Simulation summary

[r2SCAN-D4//PBE0-D3(BJ)] gas-phase reaction Rh(hfac)(cod) → Rh(cod) + hfac, cod: 1,5-cyclooctadiene, hfac: hexafluoroacetylacetonato (remark: not checked against measurements): bond dissociation enthalpy, ΔH_298 = 469.9 kJ/mol